DFT (PBEsol) predicts that Al2In4SbAs4P (#1) has a calculated band gap of 0.27 eV.